Simulation summary

Task: estimate the LAK on r²SCAN geometries result for a metal with a share of the trapped electrons at interstitial H (charge -1; with two electrons trapped on metals) in amorphous InGaZnO4 of low density (5.24 g/cm³) (remark: such values missed their lab check; a learned potential made the glass; most sites include a lasting rearrangement of the glass; most sites are probably less stable than at charge +1).
Answer: size of the quadrupole coupling C_Q of ⁷¹Ga (mean over 10 sites where that is Ga) 22.8 MHz, size of the quadrupole coupling C_Q of ⁷¹Ga (lowest of 10 sites where that is Ga) 12.5 MHz, size of the quadrupole coupling C_Q of ⁷¹Ga (highest of 10 sites where that is Ga) 35.7 MHz and scatter (1σ) of the size of the quadrupole coupling C_Q of ⁷¹Ga (over 10 sites where that is Ga) 8.7 MHz